Simulation summary

Sb2TeI (No. 166) / r2SCAN+rVV10 / mean Bader basin volume (Sb) 30.8 Å³ / mean Bader basin volume (Te) 39.8 Å³ / mean Bader basin volume (I) 42.3 Å³
C12H13N3 (P-1) / r2SCAN+rVV10 / mean Bader basin volume (C) 9.4 Å³ / mean Bader basin volume (H) 6.0 Å³ / mean Bader basin volume (N) 18.4 Å³